Pb3ZnS4 (R-3m) by PET-OMat-S (machine-learned potential) -> ΔHf -0.49 eV per atom
Pb2ZrTiO6 (#99) by DFT-LDA -> ΔHf -2.73 eV per atom
WVO4 (#65), in the ferromagnetic phase by r2SCAN meta-GGA (remark: doubtful: it includes the strain energy of another functional's geometry) -> ΔHf -2.40 eV per atom
LiNbO3-type ZnGeO3 (R3c) by GGA-PBEsol -> ΔHf -1.60 eV per atom
Bi4AsO4Br (#12) by GGA-PBE -> ΔHf -0.85 eV per atom
anatase HfO2 (#141) by DFT-LDA (remark: doubtful: it includes the strain energy of another functional's geometry) -> ΔHf -3.83 eV per atom [measured: HfO2 (phase not stated): formation enthalpy -1113 kJ/mol, or -3.8458 eV/atom (298 K)]
Sm4Fe3B5 (#12) by GGA-PBE -> ΔHf -0.09 eV per atom
FeNiP6 (#12) by GGA-PBE -> ΔHf -0.44 eV per atom
Li2MgCd (#194) by GGA-PBEsol -> ΔHf -0.09 eV per atom
RuNiCo (#156) by MACE-MPA-0 (machine-learned potential) -> ΔHf 0.16 eV per atom
Mo2SSe2Te (#6) by PET-OMat-S+D3(BJ) (machine-learned potential) -> ΔHf -0.65 eV per atom
Hf2GeSiO8 (#47) by GGA-PBE -> ΔHf -2.64 eV per atom
Ag2InSn (#156) by RPBE (remark: doubtful: it includes the strain energy of another functional's geometry) -> ΔHf 0.14 eV per atom
Ta8C5 (R-3m) by PET-MAD-S 1.6 (machine-learned potential) -> ΔHf -0.72 eV per atom
Ca2ZrTiO6 (#123) by GGA-PBEsol (remark: doubtful: it includes the strain energy of another functional's geometry) -> ΔHf -3.19 eV per atom
α-GeTe (R3m) by r2SCAN meta-GGA -> ΔHf -0.03 eV per atom [measured: formation enthalpy -7.8 kcal/mol, or -0.169 eV/atom (298 K)]
Ga3AlN4 (#6), Pm ordering, 38% unlike pairs by DFT-LDA (remark: doubtful: it includes the strain energy of another functional's geometry) -> ΔHf -1.02 eV per atom
AlB5P6 (#8) by GGA-PBE -> ΔHf -0.31 eV per atom
Sn2Se3S (#166) by r2SCAN meta-GGA -> ΔHf -0.43 eV per atom
HfZrO4 (#115) by GGA-PBE -> ΔHf -3.47 eV per atom
TiPtSi2 (#47) by GGA-PBE -> ΔHf -0.58 eV per atom
IrPtS2Te2 (#8) by PBE+D3(BJ) -> ΔHf -0.35 eV per atom
InAlGa2O6 (#8) by GGA-PBEsol -> ΔHf -2.15 eV per atom
HS (#225) by DFT-LDA -> ΔHf 0.77 eV per atom